Crystal, Method, Minimum atom–atom distance between film and substrate [Å], Interface dipole barrier [eV]
B2 ThTe(110)/chalcopyrite MgGeAs2(100) interface, r2SCAN+rVV10, 2.77, -1.43